Calculated properties

monoclinic ZnGaInO$_{4}$ (P2/m, monoclinic), pair made of a W atom occupying an In lattice site and a Ga-site vacancy, Ga and Zn ordered in rows, charge +2, spin 1, on the In site with 6 O at a mean 2.19 Å, about C1 symmetry, nucleus: In with 6 O at 2.11 to 2.29 Å, 4.99 Å from the atom with the most spin by DD-PBE0 on HSE06 geometries (remark: the isotropic part lacks core polarization) -> Fermi contact hyperfine parameter a of ¹¹⁵In -5.16 MHz, axial component of the ¹¹⁵In hyperfine tensor, (A∥ − a$_{iso}$)/2 0.11 MHz
bixbyite In2O3 (Ia-3), Ca on In's site, charge +1, spin 1, on the In site with 6 O at a mean 2.18 Å, about Ci symmetry, nucleus: In with 6 O at 2.12 to 2.32 Å, 4.81 Å from the atom with the most spin, mean of 2 alike by DD-PBE0 on HSE06 geometries (remark: a lower, rearranged state exists; the isotropic part lacks core polarization) -> Fermi contact hyperfine parameter a of ¹¹⁵In -29.9 MHz, axial component of the ¹¹⁵In hyperfine tensor, (A∥ − a$_{iso}$)/2 0.73 MHz